Simulation summary

DD-RSH-CAM run on As4 Mg1 in P41212, No. 92, Ge on the As site (Ge_As), 8b (0.07, 0.68, 0.8) finished: (0/−) level relative to the valence band maximum = 0.07 eV, (0/−) level's depth below the conduction band minimum = 1.40 eV
r2SCAN with HSE06 band edges run on Sr4Bi2O9 in P21/c, Cr on Bi's site, site 4e at 0.33 0.51 0.84 (remark: further charges may be stable) finished: number of singly occupied orbitals in the +1 charge state = 0.00, number of singly occupied orbitals in the 0 charge state = 1
r2SCAN+rVV10 with HSE06 band edges run on PdSeO3 (palladium(II) selenite) in P21/m, No. 11, interstitial Li atom (Li_i) finished: luminescence band width at room temperature for capture of a hole by the defect with charge 0 = 0.27 eV
r2SCAN+rVV10 run on Ta7 Te12 in C2/m, No. 12 finished: area-normalized exfoliation energy = 25.5 meV Å⁻², E_exfoliation = 47 meV atom⁻¹, single-layer electronic density of states at the Fermi energy = 0.45 per eV per atom, monolayer work function = 5.16 eV, net magnetisation M of the isolated layer = 0.37 μB per formula unit
r2SCAN+rVV10 with HSE06 band edges run on Mg3CdTe4 in P-43m, Cd on Te's site finished: number of singly occupied orbitals in the +2 charge state = 0.00, number of singly occupied orbitals in the +1 charge state = 1, number of singly occupied orbitals in the 0 charge state = 0.00, number of singly occupied orbitals in the -1 charge state = 1
PBE0 run on β-Ga2O3 in C2/m, C on O's site next to Ca on Ga's site (remark: the host may rearrange around C_O–Ca_Ga(+3); C_O–Ca_Ga(+3) may not be converged) finished: binding energy Eb for C_O⁴⁺ + Ca_Ga⁻ ⇌ (C_O–Ca_Ga)³⁺ (energy released on pairing) = 1.38 eV
hybrid DFT (HSE06) run on InP (indium monophosphide), Se-vacancy pair (Se_P–V_P) (remark: the host may rearrange around Se_P–v_P(0)) finished: total magnetisation (charge state 0) = 0 Bohr magnetons
DFT (r2SCAN) run on Mg3RuPd2Sn3 in P-62m, (11-20) surface, ending in half a plane of Sn over 2 Sn finished: work function Φ = 4.50 eV